Crystal; Space group; System; Functional; Remark; Result
Al₅Sb₃Te₃; No. 25; hole carriers; HSE06 + spin-orbit coupling; -; Seebeck coefficient at 300 K (doping 1e+21 per cm³) 13 μV/K
LaIr₂/AlN(0001̄); -; -; r²SCAN; -; interface energy 1.81 J/m²
Ta₄W₃Ru; No. 47; -; r²SCAN; -; lowest plasmon 15.59 eV
Pd/Cd₂SeTe(001); -; -; r²SCAN; -; interface energy 0.13 J/m²
CoRhIr; P3m1; -; r2SCAN + spin-orbit coupling; -; "orbital moments (spins along c, Rh) 0.023 μB; orbital moments (spins along c, Ir) 0.023 μB; orbital moments (spins along a, Co) 0.074 μB; orbital moments (spins along a, Rh) 0.023 μB; orbital moments (spins along a, Ir) 0.037 μB"
Bi₂Ge₃Te₆; No. 166; -; r2SCAN + spin-orbit coupling; The undoped crystal's own electrons and holes change the coefficient by 10 μV/K or more up to 10¹⁸ per cm³ at 300 K, up to 10²⁰ at 600 K and up to 10²⁰ at 900 K, and the second set's often at heavier doping and lower temperature too. Those values hang on the gap, and on giving electrons and holes the same relaxation time. r2SCAN usually makes a gap too narrow. HSE06 gives these bands a gap of 0.19 eV; "undoped Seebeck coefficient with scattering by density of states (600 K) -27 μV/K; undoped Seebeck coefficient with scattering by density of states (900 K) -39 μV/K"
eringaite (Ca₃Sc₂Si₃O₁₂); -; temp. 300 K; r²SCAN; -; "frequency below which heat is carried (50%) 69 cm-1; frequency below which heat is carried (90%) 219 cm-1"
In2AlN3; Cmc21; Fe on In's site; r2SCAN with HSE06 band edges; -; "transition level above valence band (+3/+2) 0.10 eV; transition level above valence band (+2/+1) 0.29 eV"
Si₃Ge(112) [diamond structure (110)] on CuGaS₂(110); -; -; r2SCAN+rVV10 with dielectric-dependent hybrid r2SCAN band edges; not checked against measurements; conduction offset (film less substrate) -0.41 eV
Sr₄RhNbO₈; No. 65; -; r2SCAN + spin-orbit coupling; -; undoped Seebeck coefficient with scattering by density of states (900 K) -990 μV/K
TaWCo₆; No. 187; -; r2SCAN + spin-orbit coupling; -; "magnetic anisotropy constant 0.46 MJ/m³; magnetic anisotropy energy 0.045 meV per magnetic atom"
Na₆PtGe₂; No. 166; -; r²SCAN; -; "field gradient Vzz (Pt) -37.2 ×10²¹ V/m²; field gradient's asymmetry (Pt) 0.00"